Calculated properties

Task: estimate the PBE result for NiCu3 in Cmmm, no. 65 (+2.4% (100) biaxial strain, out-of-plane dimension fixed).
Answer: density of states within about 0.2 eV of the Fermi energy 0.541 states/eV per atom, average electron speed at the Fermi level 4.717 10⁵ m/s, elastic strain energy 13.02 meV/atom and mean in-plane stress σ∥ (positive = tensile) 7.395 GPa

Task: estimate the revTPSS result for Ti5Al2C3 MAX phase (+3% (0001) biaxial strain, out-of-plane dimension fixed).
Answer: density of states within about 0.2 eV of the Fermi energy 0.318 states/eV per atom

Task: estimate the PBE result for TaMoN2 in P6_3/mmc, no. 194 ((10-10) plane strained biaxially by -1.5%).
Answer: density of states within about 0.2 eV of the Fermi energy 0.273 states/eV per atom, elastic strain energy 11.93 meV/atom and mean in-plane stress σ∥ (positive = tensile) -12.07 GPa

Task: estimate the PBE result for L12 Ni3Ge in Pm-3m, no. 221 (remark: doubtful).
Answer: density of states within about 0.2 eV of the Fermi energy 0.502 states/eV per atom

Q: What does PBE give for EuPd2Ge2 in P4/nmm, no. 129 ((110) plane strained biaxially by -1.5%) (remark: doubtful)?
A: The density of states within about 0.2 eV of the Fermi energy is 1.053 states/eV per atom and the spin polarization near the Fermi level is 54.11 %.

Q: What does LAK give for Hf2ZrNiSi4 in Pm, no. 6?
A: The density of states within about 0.2 eV of the Fermi energy is 0.467 states/eV per atom.

Q: What does r2SCAN give for A15 Nb3Bi (remark: doubtful)?
A: The density of states within about 0.2 eV of the Fermi energy is 0.362 states/eV per atom.

Task: estimate the PBEsol result for PtPb4 in P4/nbm, no. 125 ((100) plane strained biaxially by -2.25%).
Answer: density of states within about 0.2 eV of the Fermi energy 0.473 states/eV per atom, elastic strain energy 6.699 meV/atom and mean in-plane stress σ∥ (positive = tensile) -1.947 GPa

Task: estimate the revPBE result for TiPtSi2 in Pmmm, no. 47.
Answer: density of states within about 0.2 eV of the Fermi energy 0.543 states/eV per atom and average electron speed at the Fermi level 4.601 10⁵ m/s

Q: What does GFN1-xTB (tight binding) give for CSi3 in R3m, no. 160 ((0001) plane strained biaxially by -2.4%)?
A: The density of states within about 0.2 eV of the Fermi energy is 0.172 states/eV per atom, the average electron speed at the Fermi level is 4.001 10⁵ m/s, the elastic strain energy is 12.36 meV/atom and the mean in-plane stress σ∥ (positive = tensile) is -4.966 GPa.

Task: estimate the revTPSS result for ZnSbBiO in P4/nmm, no. 129 (under an applied pressure of 3 GPa).
Answer: density of states within about 0.2 eV of the Fermi energy 0.286 states/eV per atom

Q: What does PBE give for Li3In in Fm-3m, no. 225 (uniaxial strain ε = -3% along [110])?
A: The density of states within about 0.2 eV of the Fermi energy is 0.398 states/eV per atom, the average electron speed at the Fermi level is 8.426 10⁵ m/s, the elastic strain energy is 1.534 meV/atom and the uniaxial tensile stress (negative in compression) is -0.761 GPa.

Task: estimate the LDA result for TaVN2 in P-6m2 (-2% biaxial strain in the (0001) plane).
Answer: density of states within about 0.2 eV of the Fermi energy 0.080 states/eV per atom

Task: estimate the PBE result for Ti2NbMo3 in Cmmm (+2.4% biaxial strain in the (001) plane, other dimensions held).
Answer: density of states within about 0.2 eV of the Fermi energy 1.089 states/eV per atom

Task: estimate the optB88-vdW result for Hf2Ge in I4/mcm, no. 140 ((001) plane strained biaxially by +2%).
Answer: density of states within about 0.2 eV of the Fermi energy 0.407 states/eV per atom and mean in-plane stress σ∥ (positive = tensile) 4.850 GPa

Q: What does PBE give for ZrTa2NbN4 in Cmmm, no. 65 (under an applied pressure of 4.5 GPa)?
A: The density of states within about 0.2 eV of the Fermi energy is 0.382 states/eV per atom.